DFT results

PBEsol gives MgInBr$_2$Cl (P4/mmm) (remark: doubtful: the cell and its end members may not have kept one structure) an energy of mixing ΔE$_{mix}$ (reference states: MgInCl$_3$ and MgInBr$_3$, both in space group Pm-3m) of -4.568 meV per atom.